Computed values

When MnFeSi8 (space group Cmmm) is calculated with HSE (remark: doubtful), the cell volume per atom is 14.2 Å3/atom.

When Al5As2Sb3 (space group I-4m2) (+2% (001) biaxial strain) is calculated with PBEsol+D3, the theoretical E_gap is 0.72 eV.

We ran HSE06+D3(BJ) on Zn3GaAlS6 (space group R3m) and found that its theoretical direct gap E_g,dir is 0.832 eV.

When NbTaC2 (space group R-3m) is calculated with HSE, the cell volume per atom is 11.0 Å3/atom.